Silicon incorporated on the indium sublattice (SiIn) (site 2 of 5) in In5GaSe6 (space group P3m1) (1 out of 20) was studied in BEEF-vdW, where its substitution energy equals 1.58 eV.
Within DFT (PBEsol), Pb substituting for Pd (site 3 of 3) in HfPd3Te7Se (space group P3m1) (1 in 9) (remark: doubtful: it includes the strain energy of another functional's geometry) is found to have a substitution energy of 0.90 eV.
Sulfur incorporated on the oxygen sublattice (SO) in CdO (space group Fm-3m) (1 out of 16) was studied in SevenNet-0 (machine-learned potential), where its substitution energy equals 1.65 eV.
Gold incorporated on the copper sublattice (AuCu) in elpasolite Rb2NaCuF6 (1 out of 4) was studied in HSE06 hybrid DFT (remark: doubtful: it includes the strain energy of another functional's geometry), where its substitution energy equals 2.92 eV.
Within HSE06 hybrid DFT, niobium incorporated on the zirconium sublattice (NbZr) in ordered MgZr0.5Ti0.5N2 (space group P2/m) (1 out of 4) (remark: doubtful: it includes the strain energy of another functional's geometry) is found to have a substitution energy of 1.34 eV.
Iron incorporated on the palladium sublattice (FePd) (site 2 of 2) in Pd2Al (space group Pnma) (1 out of 16) was studied in optB88-vdW (remark: doubtful: it includes the strain energy of another functional's geometry), where its substitution energy equals 1.53 eV.
Within DFT-LDA, phosphorus incorporated on the silicon sublattice (PSi) (next to 2 Ge and 2 Si) in GeSi2 (space group P2/m) (1 out of 16) (remark: doubtful: it includes the strain energy of another functional's geometry) is found to have a substitution energy of 0.21 eV.
Niobium incorporated on the titanium sublattice (NbTi) (next to 1 Rh, 1 Ta and 9 Ti) in Ti8Ta2Rh (space group P-1) (1 out of 24) was studied in DFT (PBEsol), where its substitution energy equals 0.12 eV.
Chlorine incorporated on the selenium sublattice (ClSe) (site 2 of 3) in ordered Mg0.125Cd0.875Se0.75Te0.25 (space group C2) (1 out of 18) was studied in MACE-MPA-0 (machine-learned potential), where its substitution energy equals -0.17 eV.
Within r2SCAN meta-GGA, tin incorporated on the bismuth sublattice (SnBi) (site 2 of 2) in CsBi2Br7 (space group P-1) (1 out of 8) is found to have a substitution energy of 0.63 eV.
Within SevenNet-0 (machine-learned potential), Li substituting for Cu in Ru2NiCu (space group P4/mmm) (1 in 9) is found to have a substitution energy of -0.13 eV.
Within MACE-MPA-0 (machine-learned potential), Br substituting for Cl in Ba2AuO2Cl (space group R-3m) (1 in 7) is found to have a substitution energy of 0.41 eV.
Within MACE-MPA-0 (machine-learned potential), Al substituting for Si in Ni7Si (space group Fm-3m) (1 in 4) is found to have a substitution energy of -0.01 eV.
Platinum incorporated on the silver sublattice (PtAg) (10-fold site) in SrAgO2 (space group C2/m) (1 out of 6) was studied in SCAN (remark: doubtful: it includes the strain energy of another functional's geometry), where its substitution energy equals -0.70 eV.
Within HSE06 hybrid DFT, selenium incorporated on the chlorine sublattice (SeCl) in Tl2TiFCl4 (space group P4/mmm) (1 out of 16) is found to have a substitution energy of 1.81 eV.
Chlorine incorporated on the carbon sublattice (ClC) (next to 6 Ti) in Ti3TaGa2C2 (space group P3m1) (1 out of 8) was studied in r2SCAN+SOC (remark: doubtful), where its substitution energy equals 1.80 eV.